DFT results

Crystal & Space group & Method & Remark & Formation energy per atom [eV/atom] \\
\hline
BaSrHf2O6 & I-42m & DFT (PBEsol) & doubtful: it includes the strain energy of another functional's geometry & -3.40 \\
GaH₃ & Fd3̄m, #227 & AM05 & - & 0.19 \\